Simulation summary

formula & symmetry & method & result \\
\hline
Rb₂Ag₂SiTe₄ & Ibam, No. 72 & r2SCAN meta-GGA & electronic permittivity 6.16 \\
ZrH₂Si₂O₅ & C2, No. 5 & r2SCAN meta-GGA & electronic permittivity 2.55 \\
H₂IBrO₂ & P1, No. 1 & r2SCAN meta-GGA & electronic permittivity 3.12 \\
CaLu₂O₄ & Cmcm, No. 63 & DFT (PBEsol) & electronic permittivity 4.36; lowest optical vibration at Γ 34 cm⁻¹; highest vibration at Γ, with the longitudinal shift 615 cm⁻¹ \\
Sb₄H₃Cl₉ & Pm, No. 6 & r2SCAN meta-GGA & electronic permittivity 3.29 \\
Te₂SO₇ & Pmn2₁, No. 31 & r2SCAN meta-GGA & electronic permittivity 3.84 \\
NaTlF₄ & I4₁/amd, No. 141 & r2SCAN meta-GGA & electronic permittivity 2.73; lowest optical vibration at Γ 54 cm⁻¹; highest vibration at Γ, with the longitudinal shift 448 cm⁻¹ \\
HfZr2O6 & P42/nmc & r2SCAN meta-GGA & electronic permittivity 4.96; lowest optical vibration at Γ 25 cm⁻¹; highest vibration at Γ, with the longitudinal shift 738 cm⁻¹ \\
Al(SO4)F & Pna21 & HSE06 hybrid DFT & electronic permittivity 2.27; lowest optical vibration at Γ 65 cm⁻¹; highest vibration at Γ, with the longitudinal shift 1360 cm⁻¹ \\
Be₃H₄ClF & P1, No. 1 & HSE06 hybrid DFT & electronic permittivity 2.41; lowest optical vibration at Γ 67 cm⁻¹; highest vibration at Γ, with the longitudinal shift 2107 cm⁻¹ \\
NaCaBi & F-43m, No. 216 & r2SCAN meta-GGA & electronic permittivity 6.90 \\
BeGeF₄ & P2₁/m, No. 11 & HSE06+D3 & electronic permittivity 2.29; lowest optical vibration at Γ 42 cm⁻¹; highest vibration at Γ, with the longitudinal shift 962 cm⁻¹ \\
MgAl2O(BO3)2 & R-3c & HSE06 hybrid DFT & electronic permittivity 2.37; lowest optical vibration at Γ 50 cm⁻¹; highest vibration at Γ, with the longitudinal shift 1437 cm⁻¹ \\
BiB₂AsO₆ & P2₁, No. 4 & HSE06 hybrid DFT & electronic permittivity 2.16; lowest optical vibration at Γ 38 cm⁻¹; highest vibration at Γ, with the longitudinal shift 1417 cm⁻¹ \\
NiRe2O8 & P-3m1 & PBE+U+D3 & electronic permittivity 3.08; lowest optical vibration at Γ -14 cm⁻¹; highest vibration at Γ, with the longitudinal shift 1022 cm⁻¹ \\
GeAs₂Te₄ & R-3m, No. 166 & r2SCAN meta-GGA & electronic permittivity 66.26 \\
Ra₃BaO₄ & P-6m2, No. 187 & r2SCAN meta-GGA & electronic permittivity 4.12; lowest optical vibration at Γ 31 cm⁻¹; highest vibration at Γ, with the longitudinal shift 400 cm⁻¹ \\
K₂CoTe₂ & Ibam, No. 72 & PBEsol+U & electronic permittivity 5.67; lowest optical vibration at Γ 46 cm⁻¹; highest vibration at Γ, with the longitudinal shift 210 cm⁻¹ \\
LuSF & P4/nmm & r2SCAN meta-GGA & electronic permittivity 5.46; lowest optical vibration at Γ 82 cm⁻¹; highest vibration at Γ, with the longitudinal shift 433 cm⁻¹ \\
Sc₂Hf₅O₁₃ & P1, No. 1 & r2SCAN meta-GGA & electronic permittivity 4.61; lowest optical vibration at Γ 94 cm⁻¹; highest vibration at Γ, with the longitudinal shift 753 cm⁻¹ \\
KCuCl₂ & C2/m, No. 12 & r2SCAN meta-GGA & electronic permittivity 2.75 \\
NaHP2O6 & Cc & r2SCAN meta-GGA & electronic permittivity 2.17; lowest optical vibration at Γ -333 cm⁻¹; highest vibration at Γ, with the longitudinal shift 1672 cm⁻¹ \\
Na₃ScO₂(N₃)₂ & C2/m, No. 12 & r2SCAN meta-GGA & electronic permittivity 2.85; lowest optical vibration at Γ 23 cm⁻¹; highest vibration at Γ, with the longitudinal shift 2324 cm⁻¹ \\
Li₅V₃O₈ & C2/c, No. 15 & PBEsol+U & electronic permittivity 6.44; lowest optical vibration at Γ 120 cm⁻¹; highest vibration at Γ, with the longitudinal shift 712 cm⁻¹ \\